Calculated properties

Bi3SbS4Te2 (Cm) / PET-OMAD-S+D3(BJ) (machine-learned potential) / B_0 48 GPa
TiSe (P6_3/mmc) / PBEsol+DMFT / maximum PM-phase persistent d-shell moment 0.193 μ_B / maximum instantaneous local moment of a d shell 1.651 μ_B / QP mass enhancement 1.290
AlNb2Mo3 (Cmmm) / r²SCAN+SOC / cell volume per atom 16 Å3/atom
Fe3Ge (Pm-3m), +1.6% biaxial strain in the (001) plane, other dimensions held / DFT-r2SCAN (remark: without LO-TO splitting) / highest-frequency Γ mode without LO–TO splitting 284 1/cm
Ir7In (Fm-3m) / DFT-r2SCAN / formation energy from the elements 0.0 eV per atom
ScCo4Zn (F-43m) / DFT-PBEsol / B_0 162 GPa
HfGeO4 (Pmn2_1), on the lattice of HfZrO4 / DFT-PBEsol / avg. NN distance r_NN 1.912 Å / average nearest-neighbor distance at the 9-coordinate Ge site 2.386 Å
ScAlTa2O8 (P2/m) / r²SCAN+rVV10 / hole eff. mass (directional harmonic avg.) 1.838 mₑ
Co3PtN (Pm-3m) / DFT-PBEsol / B_0 266 GPa
AgIn2NiBiSb (C2) / MACE-MPA-0 (machine-learned potential) / Γ-point frequency of the computational cell's topmost phonon branch 140.4 1/cm / excess enthalpy over a mechanical mixture of F222 AgIn2NiBi2 and F222 AgIn2NiSb2 0.136 meV per atom
Mg2V2O7 (P-1), -2% biaxial strain in the (010) plane / DD-r²SCANH / calculated bandgap 5.4 eV
LiCdInSe3 (Cm), +2.4% biaxial strain in the (001) plane / DFT-r2SCAN / static dielectric constant 9